Calculated properties

crystal & symmetry & theory & remark & intrinsic resistivity at 300 K [μΩ cm] \\
\hline
Ti$_3$HfCN$_3$ & I4mm & DFT (r2SCAN) & - & 20.5 \\
Ru$_3$Si$_2$ & P$\bar{3}$m1 & DFT (PBEsol) & - & 24.3 \\
L11 PtCu & - & DFT (PBEsol) & - & 3.2 \\
CaCu & Pm$\bar{3}$m & DFT (PBEsol) & doubtful: two programs disagree under PBEsol & 12.1 \\